According to DFT-HSE06, InGaAlBSb$_4$ (P222) (remark: doubtful: it includes the strain energy of another functional's geometry) has a ΔH$_{mix}$ relative to Ga$_2$AlBSb$_4$ (P$\bar{4}$2m) and In$_2$AlBSb$_4$ (P$\bar{4}$2m) of 8.865 meV/atom.